{"compound": "Bi2 Se1 Te2", "system": "2D sheet, two monolayers stacked with a 180° twist, tellurium above tellurium", "method": "HSE06", "calculated lowest direct band-gap energy E_dir [eV]": 1.305}
{"compound": "MoS2", "system": "sheet", "method": "optB88-vdW", "calculated lowest direct band-gap energy E_dir [eV]": 1.786}
{"compound": "ScSbSe2Te", "system": "sheet, two layers, parallel, Te over Se", "method": "LDA", "remark": "doubtful: the gap is so narrow that the bands may be crossed or inverted", "calculated lowest direct band-gap energy E_dir [eV]": 0.016}
{"compound": "HfSSe", "system": "sheet, two layers, parallel, S over Se", "method": "PBE0@PBE", "calculated lowest direct band-gap energy E_dir [eV]": 3.188}